First-principles data

Crystal & Space group & Functional & Result \\
\hline
CaAl2O4 & P21/m & r2SCAN & C44 82.5 GPa; C55 56.1 GPa; C66 136 GPa; C15 2.0 GPa; C25 -2.0 GPa; C35 1.9 GPa \\
Sc2MgPd2Zn2 & C2/m & r2SCAN & spectral reflectance R(λ) at 450 nm 46 %; spectral reflectance R(λ) at 550 nm 55 %; spectral reflectance R(λ) at 633 nm 60 %; spectral reflectance R(λ) at 650 nm 61 % \\
ordered LaIn1.5Al0.5 & Fmmm & r2SCAN & ε2^inter(0.5 eV) 26; ε2^inter(0.75 eV) 26; ε2^inter(1 eV) 19; ε2^inter(1.25 eV) 27; ε2^inter(1.5 eV) 33; ε2^inter(2 eV) 20 \\
UPtGe & Imm2 & r2SCAN & mean interband ε″ (800–2500 nm) 32 \\